We ran r²SCAN on a (100)-oriented surface of Sn3Pt7 (C2/m, no. 12) (7.6 Å thin film) and found that its surface energy is 1.0 J/m2.